Computed values

DD-PBE0 on HSE06 geometries run on alpha-Al2O3 (R-3c), Si on Al's site next to interstitial H, charge +1, spin 1/2, about C1 symmetry, nucleus: O with 4 Al at 1.86 to 1.99 Å and 1 H at 2.02 Å, 2.02 Å from the atom with the most spin (remark: this charge is never the stable one) finished: isotropic ¹⁷O hyperfine coupling a = -44.0 MHz, axial ¹⁷O hyperfine coupling b (A∥ = a + 2b) = -10.4 MHz, quadrupole coupling eQVzz/h of ¹⁷O = 2.22 MHz, net spin on the atom (in its Voronoi cell) = 0.056 electrons
RPBE run on CoSi (P213), Cl substituting for Co in an off-center position (remark: not checked against measurements) finished: formation energy relative to that of Cl's most stable site (extreme Co-rich limit, where a native defect costs no energy) = 3.42 eV, formation energy relative to that of Cl's most stable site (extreme Si-rich limit, where a native defect costs no energy) = 0.00 eV, formation energy relative to that of Cl's most stable site (chemical potentials midway between their two extremes) = 1.70 eV